Computed values

ordered Mn2FeGe0.5Si0.5 [P-4m2], neutral Ge_{Mn} (site 1 of 3), 32 atoms/cell | optPBE-vdW (remark: doubtful) | DOS within ~0.4 eV of EF: 0.796 states/eV per atom | spin polarisation in the vicinity of the Fermi level: 68.62 % | M_tot per cell: 13.12 μB | maximum spin magnetic moment on a single atom: 2.766 μB
VMo2TaS8 [Pmm2] | HSE06+D3(BJ) | DOS within ~0.4 eV of EF: 0.304 states/eV per atom
BaCu [R-3m], neutral O_{i}, 28 atoms/cell | HSE12 (remark: doubtful: the average over energy may be far from the value at the Fermi level itself, and can even change the other way) | DOS within ~0.4 eV of EF: 0.540 states/eV per atom
CaCu5-type lanthanum pentanickel, Zn_{Ni} (6-fold site), 10% Zn-doped | rSCAN | DOS within ~0.4 eV of EF: 0.804 states/eV per atom | spin polarisation in the vicinity of the Fermi level: -37.80 % | M_tot per cell: 2.104 μB | maximum spin magnetic moment on a single atom: 0.344 μB
La8Si5As [I-4], neutral Xe_{i}, 28 atoms/cell | DFT (PBEsol) | DOS within ~0.4 eV of EF: 0.720 states/eV per atom
Ti5Nb3C4 [Cm], neutral V_{Ti} (site 1 of 4), 24 atoms/cell | SOGGA | DOS within ~0.4 eV of EF: 0.628 states/eV per atom
Sr2Ti2As2OF2 [I4/mmm] | MVS | DOS within ~0.4 eV of EF: 0.350 states/eV per atom
Ni2CuAl [I-4m2] | OFR2 | DOS within ~0.4 eV of EF: 0.716 states/eV per atom
HfTi4Al2C3 [R-3m], neutral Al_{C} (next to 6 Ti), 40 atoms/cell | DFT (PBEsol) | DOS within ~0.4 eV of EF: 0.399 states/eV per atom
Sn5TeSe5 [P-1], neutral Se_{Sn} (site 1 of 3), 33 atoms/cell | optB88-vdW | DOS within ~0.4 eV of EF: 0.415 states/eV per atom
Zr6VSb2 [P31m], Pb_{Sb}, substitution level 1/6 | HSE06 hybrid DFT | DOS within ~0.4 eV of EF: 0.625 states/eV per atom
Ti5Nb3CN7 [Cm] | r2SCAN meta-GGA | DOS within ~0.4 eV of EF: 0.402 states/eV per atom
TiWMo2Si8 [P4/mmm], Ag_{Mo}, substitution level 1/8 | HSE06 hybrid DFT | DOS within ~0.4 eV of EF: 0.191 states/eV per atom
C15 NbCo2, Ru_{Co}, substitution level 1/16 | HSE06 hybrid DFT | DOS within ~0.4 eV of EF: 0.880 states/eV per atom
AgCuNiSn [Ama2], Au_{Cu}, substitution level 1/8 | HSE12s | DOS within ~0.4 eV of EF: 0.300 states/eV per atom
Ca5Bi3 [P63/mcm], Ge_{Bi}, substitution level 1/12 | HSE06 hybrid DFT | DOS within ~0.4 eV of EF: 0.211 states/eV per atom